Compound & System & Theory & Remark & Energy of reaction with all species adsorbed separately [eV] \\
\hline
surface reaction CH$_{2}$C(O)NC(ads) + O(ads) → CHC(O)NC(ads) + OH(ads) on Ru(10$\bar{1}$5) & - & rev-vdW-DF2 & not checked against measurements & 0.60 \\
reaction H2* + F* → HF* + H* on Mo(110) precovered with 8.0 O per nm² & 1.12 nm² cell & r2SCAN+rVV10//rev-vdW-DF2 & not checked against measurements & 0.36 \\